{"compound": "tetragonal ZnTe (zinc telluride)", "space_group": "P4_2/mnm, tetragonal", "method": "r2SCAN+rVV10", "field gradient Vzz (Zn) [×10²¹ V/m²]": 1.26, "field gradient's asymmetry (Zn)": 0.51, "quadrupole coupling size (Zn) [MHz]": 3.73, "highest NQR line (Zn) [MHz]": 1.07, "field gradient Vzz (Te) [×10²¹ V/m²]": -6.17, "field gradient's asymmetry (Te)": 0.11}
{"compound": "rhombohedral Ba8Br4N3P", "space_group": "R-3m, rhombohedral", "method": "r2SCAN+rVV10", "mean Bader basin volume (Ba) [Å³]": 28.3, "mean Bader basin volume (P) [Å³]": 37.3, "mean Bader basin volume (N) [Å³]": 23.3, "mean Bader basin volume (Br) [Å³]": 40.2}